{"formula": "Ta8Nb4Si4C15P", "sg": "P3m1", "xc": "HISS", "near-Fermi-level density of states (DOS, window half-width ≈ 0.4 eV) [states/eV per atom]": 0.274}